r2SCAN+rVV10 predicts that Ni-doped tetragonal (P42/nmc) Hf$_{0.5}$Zr$_{0.5}$O$_2$ with Ni on 9.38% of cation sites and compensating vacancies on 4.69% of O sites (zero stress, one Zr$_{15}$Hf$_{14}$Ni$_3$O$_{61}$ special quasirandom structure (SQS)) (remark: the tetragonal cell is distorted, and is tetragonal only on average) has an effective coordination number of Ni of 5.3, a mean bond length of Ni of 2.073 Å, an effective coordination number of Hf of 6.7, a mean bond length of Hf of 2.129 Å, an effective coordination number of Zr of 6.7 and a mean bond length of Zr of 2.152 Å.